First-principles data

Compound	Symmetry	Case	Theory	ΔM_tot per vacancy [Bohr magnetons]
K4FeCrO8	No. 11	neutral missing O atom	DFT (r2SCAN)	0.00
Ta4N5	No. 87	neutral missing N atom	DFT (r2SCAN)	0.00
L12 Pt3Zn	No. 221	neutral missing Zn atom	DFT (r2SCAN)	0.00
YCuSe2	P2/m	neutral Se vacancy	DFT (r2SCAN)	0.00
rutile manganese(IV) oxide	-	neutral missing O atom	r²SCAN+U	0.00
La3SbSe3	No. 9	neutral missing Se atom	r²SCAN+rVV10	0.00
SnSi2O6	No. 5	neutral missing O atom	DFT (r2SCAN)	0.00
cubic barium tin oxide	-	neutral missing O atom	DFT (r2SCAN)	0.00
LiAl3B2O8	No. 14	neutral missing B atom	DFT (r2SCAN)	3
LaNi2Th2N5	No. 71	neutral missing N atom	DFT (r2SCAN)	2.32
LS2	No. 60	neutral missing Si atom	DFT (r2SCAN)	0.00
ZnSn(BO3)2	No. 148	neutral missing O atom	DFT (r2SCAN)	0.00
chalcopyrite CuBSe2	No. 122	neutral missing Se atom	DFT (r2SCAN)	0.00
zircon (ZrSiO4)	-	neutral missing O atom	DFT (r2SCAN)	0.00
beryllium orthosilicate	No. 14	neutral missing Si atom	DFT (r2SCAN)	0.00
ZrAs2O7	P21/c	neutral O vacancy	DFT (r2SCAN)	0.00
orthorhombic sodium manganese(III) oxide	-	neutral missing O atom	r²SCAN+U	0.00
double perovskite strontium aluminum tantalate	-	neutral missing O atom	DFT (r2SCAN)	0.00
SrLaCu2O6	No. 155	neutral missing O atom	DFT (r2SCAN)	0.00
vacancy-ordered double perovskite rubidium hexabromostannate(IV)	-	neutral missing Br atom	r²SCAN+rVV10	0.75
Cs2InAlO4	No. 82	neutral missing In atom	DFT (r2SCAN)	1
Ca2CuN2	No. 139	neutral missing N atom	DFT (r2SCAN)	-0.72
ScNi2Si2	No. 139	neutral missing Ni atom	DFT (r2SCAN)	0.00
silver aluminum oxide	No. 33	neutral missing Ag atom	DFT (r2SCAN)	0.00
beta-GaSe	P63/mmc	neutral Se vacancy	r²SCAN+rVV10	0.00
copper(II) dichromate	No. 15	neutral missing O atom	r²SCAN+U	2
orthorhombic perovskite lanthanum indium oxide	-	neutral missing In atom	DFT (r2SCAN)	1
BaFeO3	No. 160	neutral missing O atom	DFT (r2SCAN)	2
Ca2GaPaO6	P21/c	neutral O vacancy	DFT (r2SCAN)	0.00
CrVO5	Cm	neutral O vacancy	r²SCAN+U	2
CdBeSiSe4	No. 82	neutral missing Cd atom	r²SCAN+rVV10	2
LiCu3TiSe4	No. 215	neutral missing Se atom	DFT (r2SCAN)	0.00